DFT results

| crystal | space group | case | method | remark | surface energy [J/m2] |
|---|---|---|---|---|---|
| Sr₂ScO₃Cl | No. 129 | (100) face, film thickness 10.2 Å | BEEF-vdW | doubtful: it includes the strain energy of another functional's geometry | 0.79 |
| Ba₄SnF₁₀ | No. 87 | (101) face, film thickness 10.3 Å | GGA-PBEsol | - | 0.52 |
| Ti₅In₂Sb | No. 139 | (100) face, film thickness 4.1 Å | HSE | doubtful: it includes the strain energy of another functional's geometry | 1.50 |
| Co₄PdNi | No. 156 | (11-20) face, film thickness 5.1 Å | GGA-PBEsol | - | 2.52 |
| Ni₃Sn₂Sb | No. 63 | (110) face, film thickness 17.7 Å | DFT-LDA | doubtful: it includes the strain energy of another functional's geometry | 1.48 |
| SrAu6Si | R-3m | (10-10) surface, 9.7 Å film | BEEF-vdW | doubtful: it includes the strain energy of another functional's geometry | 0.51 |
| UNi₂P₂ | No. 139 | (100) face, film thickness 3.7 Å | GGA-PBEsol | - | 1.90 |
| NiAl₅ | No. 123 | (110) face, film thickness 7.9 Å | DFT-LDA | doubtful: it includes the strain energy of another functional's geometry | 1.44 |